First-principles data

According to PET-OMat-S (machine-learned potential), tetragonal ZrNb3C2N2 (P4/mmm) has an atomic volume of 11.6 Å³/atom.
At the DFT-r2SCAN level, rhombohedral La4Hf (R-3m) (pressure: 2 GPa) shows an atomic volume of 30.7 Å³/atom.
At the DFT-PBEsol level, tetragonal BaSr3Sb2O (I4mm) (remark: doubtful) shows an average high-frequency dielectric constant of 9.072 and a direction-averaged n(0) of 3.012.
At the DFT-r2SCAN level, orthorhombic CoPdAgIn (Pmmm) (+4.5% shear deformation between [001] and [010]) shows an electronic density of states near the Fermi level (within about 0.2 eV) of 0.378 states/eV per atom, a ⟨v_F⟩ of 6.052 10⁵ m/s, a spin polarization near the Fermi level of -7.70 %, a largest local magnetic moment (spin contribution) of 1.924 μB, an E_strain of 4.808 meV atom⁻¹ and a stress in shear of 2.244 GPa.
According to DFT-r2SCAN, cubic ZrZnGa (F-43m) has an enthalpy of formation of -0.23 eV/atom.
According to EV93, rhombohedral ordered NaSn0.5Ge0.5Cl3 (R3) (remark: doubtful) has a conduction-band effective mass of 0.93 m_0.
At the DFT-HSE06 level, Zr4NiCu3 (P4/mmm) shows an electronic density of states near the Fermi level (within about 0.2 eV) of 0.843 states/eV per atom.
At the DFT-PBEsol level, trigonal CaLaZn2As2 (P-3m1) shows a lowest ω_opt(Γ) (< 0 if imaginary) of 90.08 cm-1, a basal-plane resistivity due to electron-phonon scattering at 300 K of 93.69 μΩ cm, a phonon-limited electrical resistivity ρ_c at 300 K of 131.6 μΩ cm, an electron-phonon coupling parameter of 0.857 and an electronic MFP λ_e (T = 300 K) of 2.017 nm.
At the DD-RSH-CAM level, ScInN2 (C2/m) (+2.4% uniaxial strain along [001]) shows a computed VBM–CBM gap of 2.44 eV.
According to vdW-DF, orthorhombic Si2N2O (Cmc2_1) (+4.5% biaxial (001) strain at constant perpendicular cell length) has a computed VBM–CBM gap of 4.63 eV.
At the WC level, Na2AuCoO4 (Cm) (+1.5% biaxial strain in the (100) plane, other dimensions held) shows a largest local magnetic moment (spin contribution) of 1.527 μB.
At the DFT-r2SCAN level, tetragonal Ni8Sn (I4/mmm) ((001) plane strained biaxially by -1.5%) shows an electronic density of states near the Fermi level (within about 0.2 eV) of 1.045 states/eV per atom, a spin polarization near the Fermi level of -64.16 %, a largest local magnetic moment (spin contribution) of 0.622 μB, an E_strain of 4.119 meV atom⁻¹ and an average in-plane normal stress (+ tensile, − compressive) of -4.040 GPa.
At the SevenNet-0 (machine-learned potential) level, orthorhombic InAsO4 (Cmmm) shows an enthalpy of formation of -1.29 eV/atom. In experiments on InAsO4 (phase not stated), the formation enthalpy is -233.8 kcal/mol, or -1.69 eV/atom (298 K).
At the GFN1-xTB (tight binding) level, monoclinic ordered In0.5Al0.25Ga0.25P0.75As0.25 (Cm) ((010) plane strained biaxially by +1%) shows an E_strain of 1.745 meV atom⁻¹ and an average in-plane normal stress (+ tensile, − compressive) of 1.191 GPa.
At the DFT-r2SCAN level, orthorhombic Cu2GeS2Te (Imm2) (uniaxial strain ε = -1% along [010]) shows an E_strain of 0.677 meV atom⁻¹ and a σ_uniaxial (tensile > 0) of -1.051 GPa.
According to r²SCAN+D3(BJ)+SOC, monoclinic TaAl5 (Cm) has an electronic density of states near the Fermi level (within about 0.2 eV) of 0.337 states/eV per atom.